DFT results

1. Nb2AsP (#7), +1.8% shear strain between [100] and [010]: r2SCAN+D3(BJ) energy relative to the unstrained structure 1.505 meV atom⁻¹, shearing stress 1.637 GPa
2. Ga3Al2N4P (Cm), -1% biaxial strain in the (010) plane: PET-OMat-S (machine-learned potential) energy relative to the unstrained structure 2.239 meV atom⁻¹, half-trace of the in-plane stress tensor (compression negative) -2.959 GPa
3. In6NP2As3 (#156), +2% biaxial strain in the (0001) plane, other dimensions held: GFN1-xTB (tight binding) energy relative to the unstrained structure 7.781 meV atom⁻¹, half-trace of the in-plane stress tensor (compression negative) 2.371 GPa
4. AuGeAs2 (#12), +2% biaxial strain in the (100) plane: MACE-MPA-0 (machine-learned potential) energy relative to the unstrained structure 6.674 meV atom⁻¹, half-trace of the in-plane stress tensor (compression negative) 2.429 GPa
5. Al2Ga2BAs5 (#160), +0.5% biaxial strain in the (10-10) plane: GGA-PBEsol energy relative to the unstrained structure 0.520 meV atom⁻¹, half-trace of the in-plane stress tensor (compression negative) 0.791 GPa
6. GeSi3C4 (#115), -1.5% uniaxial strain along [001]: GGA-PBEsol energy relative to the unstrained structure 2.220 meV atom⁻¹, uniaxial stress (tension positive) -4.362 GPa
7. 4H-SiC, +0.8% uniaxial strain along [11-20]: GGA-PBEsol energy relative to the unstrained structure 0.914 meV atom⁻¹, uniaxial stress (tension positive) 3.672 GPa
8. NiB (Cmcm), -3% uniaxial strain along [010]: MACE-MPA-0 (machine-learned potential) energy relative to the unstrained structure 8.704 meV atom⁻¹, uniaxial stress (tension positive) -11.88 GPa
9. AlInMgO4 (#160), +2% uniaxial strain along [0001]: MS0 energy relative to the unstrained structure 2.980 meV atom⁻¹, uniaxial stress (tension positive) 4.250 GPa
10. Al3Ga2P3As2 (#160), -0.5% biaxial strain in the (0001) plane: r²SCAN energy relative to the unstrained structure 0.643 meV atom⁻¹, half-trace of the in-plane stress tensor (compression negative) -0.972 GPa
11. Al3CoTa2 (#166), +1% uniaxial strain along [11-20], other dimensions held: SevenNet-l3i5 (machine-learned potential) energy relative to the unstrained structure 1.151 meV atom⁻¹, uniaxial stress (tension positive) 2.464 GPa
12. Cr3Si-type RhNb3, -1% biaxial strain in the (111) plane: MACE-MPA-0 (machine-learned potential) energy relative to the unstrained structure 2.932 meV atom⁻¹, half-trace of the in-plane stress tensor (compression negative) -2.718 GPa
13. zinc-blende MgTe, -3.6% uniaxial strain along [001]: PET-OMat-S+D3(BJ) (machine-learned potential) energy relative to the unstrained structure 1.534 meV atom⁻¹, uniaxial stress (tension positive) -0.474 GPa
14. Cd5ZnSSe5 (R3), -1% biaxial strain in the (0001) plane: GGA-PBEsol energy relative to the unstrained structure 1.537 meV atom⁻¹, half-trace of the in-plane stress tensor (compression negative) -0.936 GPa
15. BeO (F-43m), +1% biaxial strain in the (110) plane: Tersoff (force field) energy relative to the unstrained structure 2.371 meV atom⁻¹, half-trace of the in-plane stress tensor (compression negative) 5.036 GPa
16. TaLaBa2O6 (#148), -2% biaxial strain in the (0001) plane: GGA-PBEsol energy relative to the unstrained structure 8.609 meV atom⁻¹, half-trace of the in-plane stress tensor (compression negative) -4.208 GPa
17. LiKO (#64), +2.25% shear strain between [100] and [010]: r2SCAN+D3(BJ) energy relative to the unstrained structure 0.176 meV atom⁻¹, shearing stress 0.164 GPa
18. Al2GaIn3N6 (#156), +1.2% biaxial strain in the (0001) plane: AM05 energy relative to the unstrained structure 3.358 meV atom⁻¹, half-trace of the in-plane stress tensor (compression negative) 3.522 GPa
19. InRu2Y3 (#123), -2% biaxial strain in the (110) plane: SevenNet-l3i5 (machine-learned potential) energy relative to the unstrained structure 4.018 meV atom⁻¹, half-trace of the in-plane stress tensor (compression negative) -1.476 GPa
20. Pb3SrS4 (#166), -0.5% uniaxial strain along [1-100]: r2SCAN+rVV10 energy relative to the unstrained structure 0.135 meV atom⁻¹, uniaxial stress (tension positive) -0.323 GPa
21. GeSi2 (#141), +2% uniaxial strain along [100], other dimensions held: PET-OMat-S (machine-learned potential) energy relative to the unstrained structure 4.014 meV atom⁻¹, uniaxial stress (tension positive) 2.995 GPa
22. Sn2GeSi5 (P3m1), +1.6% biaxial strain in the (0001) plane: PET-OMat-S (machine-learned potential) energy relative to the unstrained structure 5.566 meV atom⁻¹, half-trace of the in-plane stress tensor (compression negative) 2.222 GPa
23. CsI2 (#12), +2.25% shear strain between [010] and [100]: r²SCAN energy relative to the unstrained structure 0.209 meV atom⁻¹, shearing stress 0.053 GPa
24. Ca3BaS4 (#65), +1.5% shear strain between [001] and [100]: PET-MAD-S 1.6 (machine-learned potential) energy relative to the unstrained structure 0.896 meV atom⁻¹, shearing stress 0.730 GPa